First-principles data

Q: What does PBEsol give for In1 N6 Sc5 (space group C2/m) (under biaxial strain of +3% in the (001) plane, other dimensions fixed) (remark: doubtful)?
A: The energy relative to the unstrained structure is 28.79 meV per atom.

Task: estimate the PBEsol result for H2 K1 O3 P1 Te1 (space group Cm) (+2.4% [010] uniaxial strain, lateral dimensions fixed).
Answer: energy relative to the unstrained structure 1.299 meV per atom and σ_uniaxial (tensile > 0) 1.317 GPa

Q: What does PET-OMAD-S (machine-learned potential) give for IrSi2 (space group Fm-3m) (+1.2% uniaxial strain along [001])?
A: The energy relative to the unstrained structure is 0.537 meV per atom and the σ_uniaxial (tensile > 0) is 0.810 GPa.

Q: What does SevenNet-l3i5 (machine-learned potential) give for Al1 N2 Sc1 (space group P4/mmm) (+1.2% (100) biaxial strain)?
A: The energy relative to the unstrained structure is 4.223 meV per atom and the avg. in-plane stress (+ = tension) is 5.435 GPa.

Task: estimate the PET-MAD-S 1.6 (machine-learned potential) result for Cs2Cu2TiSe4 (space group P42/mcm) (-3% biaxial strain in the (001) plane).
Answer: energy relative to the unstrained structure 8.931 meV per atom and avg. in-plane stress (+ = tension) -1.850 GPa

Q: What does GFN1-xTB (tight binding) give for Al2 As3 Ga1 (space group P3m1) (uniaxial strain ε = -1.6% along [1-100])?
A: The energy relative to the unstrained structure is 1.417 meV per atom and the σ_uniaxial (tensile > 0) is -1.250 GPa.

Q: What does PBEsol give for Se1 Te1 Zn2 (space group R3m) (+2% [0001] uniaxial strain, lateral dimensions fixed)?
A: The energy relative to the unstrained structure is 2.942 meV per atom and the σ_uniaxial (tensile > 0) is 2.017 GPa.

Q: What does SevenNet-0 (machine-learned potential) give for Mo1 P4 Ta1 W2 (space group Pmm2) (uniaxial strain ε = +3% along [100])?
A: The energy relative to the unstrained structure is 4.753 meV per atom and the σ_uniaxial (tensile > 0) is 3.363 GPa.

Task: estimate the SevenNet-l3i5 (machine-learned potential) result for GaAlO3 (space group Cm) (+1% biaxial strain in the (001) plane).
Answer: energy relative to the unstrained structure 2.219 meV per atom and avg. in-plane stress (+ = tension) 3.433 GPa

Q: What does PBE give for rutile germanium(IV) oxide (space group P4_2/mnm) (under biaxial strain of +1% in the (001) plane, other dimensions fixed)?
A: The energy relative to the unstrained structure is 2.225 meV per atom and the avg. in-plane stress (+ = tension) is 3.917 GPa.

Task: estimate the PBEsol result for Ga2 In3 P5 (space group R3m) (uniaxial strain ε = -0.75% along [11-20]).
Answer: energy relative to the unstrained structure 0.432 meV per atom and σ_uniaxial (tensile > 0) -0.757 GPa

Task: estimate the MACE-MPA-0 (machine-learned potential) result for Ge3 N8 Si3 (space group Pm) (+0.75% (001) biaxial strain).
Answer: energy relative to the unstrained structure 1.448 meV per atom and avg. in-plane stress (+ = tension) 2.662 GPa

Task: estimate the PBE result for Ca1 Mo1 O8 Sr1 W1 (space group I-4) (+3% (001) biaxial strain).
Answer: energy relative to the unstrained structure 8.708 meV per atom and avg. in-plane stress (+ = tension) 3.155 GPa

Q: What does PBE give for zinc-blende indium monoantimonide (+3% (001) biaxial strain)?
A: The energy relative to the unstrained structure is 10.20 meV per atom and the avg. in-plane stress (+ = tension) is 1.477 GPa.

Q: What does SevenNet-l3i5 (machine-learned potential) give for Cr2 Mo1 N4 W1 (space group P3m1) (-3% (0001) biaxial strain)?
A: The energy relative to the unstrained structure is 35.58 meV per atom and the avg. in-plane stress (+ = tension) is -20.41 GPa.

Task: estimate the PET-MAD-S 1.6 (machine-learned potential) result for C6 Ta5 Ti1 (space group Cmmm) (uniaxial strain ε = +1.5% along [100]).
Answer: energy relative to the unstrained structure 4.299 meV per atom and σ_uniaxial (tensile > 0) 8.166 GPa